First-principles data

A substitutional germanium impurity at the indium site in TiAl3-type InPd3 (I4/mmm, #139) (1 in 8) was studied in DFT (r2SCAN), where its electronic density of states near the Fermi level (within about 0.4 eV) equals 0.446 states/eV per atom.

A substitutional bismuth impurity at the germanium site (site 2 of 3) in Ca2Ge4PdPt3 (C222, #21) (1 in 12) was studied in DFT-PBEsol, where its energy of substitution equals 1.2 eV.

TaFeRhZn (F-43m) was studied in DFT-PBEsol, where its lowest Γ-point phonon frequency excluding acoustic modes (imaginary reported as negative) equals 175.0 1/cm.

Within hybrid DFT (HSE06), a substitutional selenium impurity at the sulfur site in Rb2S4Zn3 (Ibam, #72) (1 in 16) is found to have a computed widest gap in the density of states around E_F of 3.674 eV and a computed occupied-unoccupied gap of 3.674 eV.

A substitutional hydrogen impurity at the nitrogen site in theta-tantalum nitride (P-6m2, #187) (5.56% H) was studied in r²SCAN+SOC, where its electronic density of states near the Fermi level (within about 0.4 eV) equals 0.197 states/eV per atom.

A (110)-oriented surface of C5Hf4V (I4/mmm, #139) (9.1 Å film) was studied in r²SCAN+SOC, where its electronic density of states near the Fermi level (within about 0.2 eV) equals 0.225 states/eV per atom.

A film, in (010) orientation, of AgPtY (about 14 Å thick (on the ordered crystal's own axes), with Lu for the outermost Y) was studied in hybrid DFT (HSE06), where its electronic density of states near the Fermi level (within about 0.2 eV) equals 0.339 states/eV per atom.

Within DFT (r2SCAN), a (001)-oriented surface of AsCrPd (Pnma, #62) (3.8 Å film) is found to have an electronic density of states near the Fermi level (within about 0.2 eV) of 0.752 states/eV per atom, a degree of spin polarisation around E_F of 17.92 % and a highest spin magnetic moment among all atomic sites of 3.736 μB.

A (11-20)-oriented surface of PbSnTe2 (R-3m, #166) (4.5 Å film) was studied in DFT-PBEsol, where its E_vac − E_VBM equals 4.6 eV.

Within DFT (r2SCAN), a substitutional palladium impurity at the gold site (next to 7 Ag, 3 Au and 2 Sn) in Ag5Au5Sn2 (C2/m, #12) (1 in 15) is found to have an electronic density of states near the Fermi level (within about 0.4 eV) of 0.287 states/eV per atom.

As2PdY2 (P63mc, #186) was studied in hybrid DFT (HSE06), where its electronic density of states near the Fermi level (within about 0.2 eV) equals 0.137 states/eV per atom.

Within DFT-PBEsol, Cr2W (P63/mmc, #194) is found to have an electronic density of states near the Fermi level (within about 0.4 eV) of 1.313 states/eV per atom, a shear modulus (VRH average) of 87.14 GPa, an aggregate Young's modulus Y (VRH) of 238.2 GPa, a C11 of 417.4 GPa, a C12 of 257.0 GPa and a C13 of 227.1 GPa.

Within TM, a (110)-oriented surface of Au3Hf2Rh (P4mm, #99) (4.9 Å film) (remark: doubtful) is found to have an electronic density of states near the Fermi level (within about 0.2 eV) of 0.685 states/eV per atom.

Within hybrid DFT (HSE06), a (100)-oriented surface of gadolinium ditelluride (P4/nmm, #129) (8.8 Å film) is found to have an E_vac − E_VBM of 5.3 eV.

Within DFT (r2SCAN), the (001) surface of ZrTiSb2 (P21) (11.0 Å film) is found to have a vacuum work function of 3.9 eV.

Within HSE12s, a (010)-oriented surface of Al5MnRh6 (Cmmm, #65) (6.3 Å film) is found to have a vacuum work function of 4.7 eV.

Within DFT (r2SCAN), MoTa8V (Cm, #8) is found to have a density ρ of 15.28 g/cm³, an average nearest-neighbor distance ⟨d_NN⟩ of 2.771 angstrom, a length of lattice vector a of 13.43 angstrom, a b of 4.612 angstrom, a c-axis lattice parameter of 5.646 angstrom and a conventional unit cell angle β of 97.78 deg.

ordered PbSnSe0.5Te1.5 (R-3m, #166) was studied in DFT-PBEsol, where its shear modulus (VRH average) equals 29.27 GPa, its aggregate Young's modulus Y (VRH) equals 72.84 GPa, its C11 equals 85.04 GPa, its C12 equals 21.34 GPa, its C13 equals 36.53 GPa and its C33 equals 68.64 GPa.

I6MnRb2 (Fm-3m, #225) was studied in hybrid DFT (HSE06), where its cell volume per atom equals 41 A^3/atom.

Within hybrid DFT (HSE06), a (110)-oriented surface of Cl3IPdRb2 (Amm2, #38) (6.2 Å film) is found to have an average nearest-neighbor distance ⟨d_NN⟩ of 2.608 angstrom, a slab thickness d between the centres of the outermost atoms of 5.707 angstrom and a closest atom–atom distance of 2.309 angstrom.

A substitutional sulfur impurity at the chlorine site in AgBr4Cl2CuRb2 (I4/mmm, #139) (1 in 8) was studied in DFT-PBEsol (remark: doubtful: the moment doesn't fit the electron count, so bands are partly filled on this k-mesh), where its cell spin magnetic moment equals 1.252 μB and its highest spin magnetic moment among all atomic sites equals 0.588 μB.

The (100) surface of InGa3Al2P6 (C2) (5.9 Å film) was studied in DFT-PBEsol, where its EA equals 5.1 eV.

Within hybrid DFT (HSE06), a (11-20)-oriented surface of IrRhSi2Zn4 (P-6m2, #187) (6.0 Å film) (remark: doubtful: it includes the strain energy of another functional's geometry) is found to have an E_surf of 1.6 J m-2.

The (010) surface of CsH2N (P21/m) (10.4 Å film) was studied in DFT (r2SCAN), where its E_surf equals 0.2 J m-2.